Computed values

We ran HSE06-D3(BJ)//r²SCAN+rVV10 on the reaction Al* + F* + NH3(g) → Al(NH2)* + HF(g) at a top Al atom (originally bonded to 3 F and 3 O) on surface-fluorinated α-Al$_2$O$_3$(0001), 10.2 F nm⁻² (1.37 nm² supercell with the surface rebuilt) (remark: not checked against measurements; the surface has many rebuilt forms, and lower ones may exist) and found that its reaction energy of the ligand's uptake is -0.10 eV.
When the reaction TiH* + F* + H2(g) → TiH2* + HF(g) at a top Ti atom (originally bonded to 4 O and 2 F) on fluorinated anatase TiO$_2$(101) carrying 10.3 F/nm² (surface unit cell of 1.16 nm²) is calculated with RPBE//r²SCAN+rVV10 (remark: not checked against measurements; a state may be metastable), the reaction energy of the ligand's uptake is 1.52 eV.
When the reaction Sn* + F* + CH3COOH(g) → Sn(CH3COO)* + HF(g) at a top Sn atom (originally bonded to 6 F) on SnF4(001) (1.65 nm² cell) is calculated with r²SCAN+rVV10 (remark: not checked against measurements), the reaction energy of the ligand's uptake is -0.25 eV.
We ran rev-vdW-DF2//r²SCAN+rVV10 on the reaction Hf(NMe2)* + F* + Ga(NMe2)3(g) → Hf(NMe2)2* + GaF(NMe2)2(g) at a top Hf atom (originally bonded to 6 F) on amorphous form of HfOF$_2$ (surface unit cell of 1.39 nm²) (remark: not checked against measurements; one site of one small amorphous model) and found that its reaction energy of the ligand's uptake is 0.03 eV.
We ran ωB97M-V//r²SCAN+rVV10 on the reaction GaBr2* + F* + HBr(g) → GaBr3* + HF(g) at a top Ga atom (originally bonded to 3 N and 3 F) on GaN(0001) with three F for every four top Ga atoms (surface unit cell of 1.40 nm²) (remark: not checked against measurements; a state may be metastable; the polar slab has an unscreened field) and found that its reaction energy of the ligand's uptake is -0.54 eV.
We ran HSE06-D3(BJ)//r²SCAN+rVV10 on the reaction Si* + F* + Hacnac(g) → Si(acnac)* + HF(g) (acnac = 4-iminopent-2-en-2-olate) at a top Si atom (originally bonded to 3 N and 1 F) on β-Si$_3$N$_4$(0001) (θ_F = 6.0 nm⁻², θ_NH = 6.0 nm⁻²) (surface unit cell of 1.50 nm²) (remark: not checked against measurements) and found that its reaction energy of the ligand's uptake is 0.56 eV.
We ran rev-vdW-DF2//r²SCAN+rVV10 on the reaction Zr(OiPr)2* + F* + iPrOH(g) → Zr(OiPr)3* + HF(g) at the added Zr atom (originally bonded to 6 F) on β-ZrF$_4$(100) with one additional formula unit of ZrF$_4$ (surface unit cell of 1.54 nm²) (remark: not checked against measurements; a state may be metastable) and found that its reaction energy of the ligand's uptake is 0.37 eV.
We ran RPBE//r²SCAN+rVV10 on the reaction Cu* + SMe2(g) → Cu(SMe2)* at a top Cu atom (originally bonded to 3 Cl) on CuCl(110) (1.60 nm² cell) (remark: not checked against measurements; the whole slab distorted, so it may not be the real surface) and found that its reaction energy of the ligand's uptake is -0.28 eV.